According to G0W0@ωB97X-D3(BJ)//ωB97X-D3(BJ), gaseous SiCl3(hfac) (name: trichloro(hexafluoroacetylacetonato)silane) (remark: not checked against measurements) has a binding energy of the occupied level numbered 23 from the HOMO, degenerate sets counted once of 20.8 eV, a binding energy of the occupied level numbered 24 from the HOMO, degenerate sets counted once of 20.9 eV, a binding energy of the occupied level numbered 25 from the HOMO, degenerate sets counted once of 21.6 eV, a binding energy of the occupied level numbered 26 from the HOMO, degenerate sets counted once of 22.7 eV, a binding energy of the occupied level numbered 27 from the HOMO, degenerate sets counted once of 24.3 eV and a binding energy of the occupied level numbered 28 from the HOMO, degenerate sets counted once of 25.2 eV.